Simulation summary

AlAsO4 (Cmmm)
functional: the RPA on formation and cohesion (on r²SCAN's orbitals)
formation energy by the RPA: -2.29 eV per atom
cohesive energy by the RPA: 4.94 eV per atom
measured: AlAsO4 (P3121): formation enthalpy -1431.1 kJ/mol (298.15 K)

Fe₃GaO₆ (Pna2₁)
functional: r²SCAN+U
bulk modulus: 189 GPa

Lu₂Zn₂O₅ (Pca2₁)
functional: r2SCAN
density: 8.18 g/cm³
energy above competing phases: 62 meV/atom
cohesive energy: 5.68 eV/atom

GdCoGe (P4/nmm)
functional: r2SCAN
shear modulus: 49 GPa
Young's modulus: 123 GPa

SrLa2Re4O12 (Pm)
functional: r²SCANh
density: 8.88 g/cm³
energy above competing phases: 95 meV/atom

Ta₂Os₃IrAl₂ (Pn3̄m)
functional: r2SCAN
formation energy: -0.63 eV/atom

Hf₆CrMn₃Ga₂N₂ (Imma)
functional: r2SCAN
bulk modulus: 144 GPa

GdZn3O4 (P21/m)
functional: the learned potential PET-OMATPES, at its own relaxed structure and not DFT's
volume in a learned potential, at its own relaxed structure: 13.26 Å³ per atom
formation energy in a learned potential, at its own relaxed structures: -2.107 eV per atom
energy above rivals in a learned potential, at its own relaxed structures: 76 meV per atom

Sc₂Mn₅ (P1)
functional: r2SCAN
volume: 16.8 Å³/atom

Fe₅PdGa₆ (Immm), spin polarization neglected
functional: r2SCAN
density: 9.21 g/cm³
cohesive energy: 3.62 eV/atom
states at Fermi level: 0.95 per eV per atom

D022 TiAl₃
functional: r2SCAN
shear modulus: 97 GPa
Young's modulus: 228 GPa
measured: shear modulus 93 GPa (tI8, polycrystal, average of single-crystal constants), Young's modulus 215 GPa

LaTiAs₂ (C2/m)
functional: r²SCAN+rVV10
volume: 23.0 Å³/atom

Cr2Si5O12 (P-1)
functional: r²SCAN+U
magnetic moment: 0.00 μB/atom

NbTc2 (I4/mmm), (103) surface
functional: r2SCAN
surface energy: 2.59 J/m2

NiAs-type CrSe
functional: r²SCAN+rVV10
remark: the magnetic order is undecided
magnetic moment: 2.00 μB/atom

InVO4 (I41/amd), (110) surface
functional: r2SCAN
surface energy: 0.82 J/m2

Cu₃Zn₃In (P2₁/m)
functional: r2SCAN
formation energy: -0.08 eV/atom

Sc₂BeC₂ (I4/mmm)
functional: r2SCAN
density: 3.22 g/cm³
cohesive energy: 5.92 eV/atom
states at Fermi level: 0.301 per eV per atom

CuTaF8 (Cmcm)
functional: r²SCAN+rVV10
remark: the magnetic order is undecided
magnetic moment: 0.20 μB/atom

Rb₂LaF₅ (Pnma), (001) surface
functional: r2SCAN
surface energy: 0.35 J/m2

FeSn2Ge (P-3m1)
functional: r2SCAN
formation energy: 0.05 eV/atom

AgCuTh2N2Te2 (P-4m2), (102) surface
functional: r2SCAN
surface energy: 0.64 J/m2

Ba₃Sn₄Ge₂ (C2/m), start: HSE06
functional: G0W0 from HSE06 with spin-orbit coupling
margin of the class by G0W0: 0.73 eV
inversion energy by G0W0 (negative if inverted): -1.70 eV
lasting inversion energy by G0W0: -0.73 eV

CaMn₂GeN₄ (P1)
functional: r2SCAN
density: 5.10 g/cm³
energy above competing phases: 69 meV/atom
cohesive energy: 4.58 eV/atom
states at Fermi level: 0.15 per eV per atom

Y₂CuFeO₅ (P31m)
functional: r²SCAN+U
largest atomic moment: 3.86 μB
magnetisation: 0.00 T
lead of parallel spins over the best other order: -137 meV per magnetic atom

Ti₂O₃ (Immm)
functional: r²SCAN+U
bulk modulus: 186 GPa
measured: Ti2O3 (R-3c): bulk modulus 207.6 GPa (adiabatic)

Zn₃WO₆ (Pna2₁)
functional: r2SCAN
volume: 11.0 Å³/atom

Zn3Be2O5 (Pna21)
functional: r2SCAN
volume: 9.5 Å³/atom

BaSn₂As₂ (P4₂mc)
functional: r²SCAN+rVV10
magnetic moment: 0.00 μB/atom

Rh(BF₄)F₂ (P1̄)
functional: r²SCAN+rVV10
calculated band gap: 1.64 eV

NiCoScF₇ (P2₁/c)
functional: r²SCAN+U
density: 4.04 g/cm³
energy above competing phases: 24 meV/atom

CsAgI2 (C2/c)
functional: r2SCAN
volume: 44.6 Å³/atom